Computed values

Compound  System  Theory  Remark  Surface energy (mean of both faces, relative to the crystal and free NH3 at 0 K) [J/m2]  Energy relative to the bulk monoclinic (P21/c) phase and free NH3 at 0 K [meV per cation]  Energy of the crystal that it was cut from relative to the bulk monoclinic (P21/c) phase [meV per cation]  Energy change from the bare film (per NH3 taken up, negative if favorable) [eV]
a free-standing (110) film of 8 cation layers cut from polar orthorhombic (Pca21) HfO2  polar axis c, with 1 NH3 taken up on each face per 36 Å² cell  r²SCAN+rVV10  not checked against measurements  1.31  418.6  44.8  -1.731